Simulation summary

According to hybrid DFT (HSE06), Hf0.5Zr0.5O2:(Y,P) in the polar Pca2₁ phase, on 3.12% and 3.12% of cation sites respectively (σ = 0, single SQS configuration, Hf15Zr15YPO64) (remark: not checked against measurements) has a Hill average of the bulk modulus, K_H of 195 GPa and a shear modulus (Voigt–Reuss–Hill average) of 99 GPa.
According to DFT (r2SCAN), ZrO2:(Ca,W) in the polar Pca2₁ phase, on 3.12% and 3.12% of cation sites respectively (σ = 0, single SQS configuration, Zr30CaWO64) (remark: not checked against measurements) has a Hill average of the bulk modulus, K_H of 185 GPa and a shear modulus (Voigt–Reuss–Hill average) of 100 GPa.
According to r2SCAN+rVV10, ZrO2:(La,V) in the polar Pca2₁ phase, on 9.38% and 9.38% of cation sites respectively (σ = 0, single SQS configuration, Zr26La3V3O64) (remark: not checked against measurements; the polar phase is strongly distorted; uncertain, as one strain is very soft) has a Hill average of the bulk modulus, K_H of 143 GPa and a shear modulus (Voigt–Reuss–Hill average) of 62 GPa.
At the r2SCAN+rVV10 level, lithium-doped tetragonal HfO2 (space group P42/nmc) with Li on 6.25% of its cation sites and compensating vacancies on 4.69% of its O sites (σ = 0, single SQS configuration, Hf30Li2O61) (remark: not checked against measurements; the tetragonal cell is distorted, and is tetragonal only on average) shows a Hill average of the bulk modulus, K_H of 189 GPa and a shear modulus (Voigt–Reuss–Hill average) of 64 GPa.